Simulation summary

With r2SCAN, we obtain for a chromium substitutional on carbon (CrC) in 4H-silicon carbide [#186] (4H polytype, quasi-cubic (k) C site, neutral, 2 unpaired electrons, Cr relaxed off the site, like an interstitial beside a vacancy) a smallest eigenvalue of the on-site force-constant matrix of Cr of 12.2 eV/Å², a middle eigenvalue of the on-site force-constant matrix of Cr of 27.8 eV/Å² and an on-site spring constant k_max of chromium in the direction of greatest stiffness of 28.0 eV/Å².